Within MACE-MPA-0 (machine-learned potential), Al<sub>2</sub>OTi<sub>6</sub> (Fm-3m) (remark: without LO-TO splitting) is found to have a highest Γ-point phonon frequency of 437 1/cm.
Within HSE06, MgPd<sub>5</sub> (P-62m) (at the lattice parameters of Pd<sub>5</sub>Zn) is found to have a theoretical electronic band gap of 0.0 eV.
CN<sub>4</sub>Nb<sub>2</sub>Ta<sub>3</sub> (P3m1) was studied in SevenNet-l3i5 (machine-learned potential), where its volume per atom equals 11 Å³ per atom.
Within MACE-MPA-0 (machine-learned potential), O<sub>7</sub>Sc<sub>2</sub>SiSn (Cm) is found to have a volume per atom of 13 Å³ per atom.
In3GaTeSeS2 (Pm) was studied in PBEsol (remark: doubtful: it relaxed to a cell whose proportions differ from the given one's by over 8%), where its ΔH<sub>f</sub> equals -0.4 eV/atom.
IrSb (P63/mmc) (+3.6% uniaxial strain along [1-100]) was studied in LDA, where its volume per atom equals 19 Å³ per atom.
L12 MnNi<sub>3</sub> (+2% strain applied along the [110] axis) was studied in HSE06, where its theoretical electronic band gap equals 0.0 eV. In the lab, unstrained MnNi3 (ordered fcc, Pm-3m) shows a band gap of 0 eV (metallic, no gap).
CoPtSi<sub>4</sub> (P4/mmm) was studied in LDA, where its volume per atom equals 14 Å³ per atom.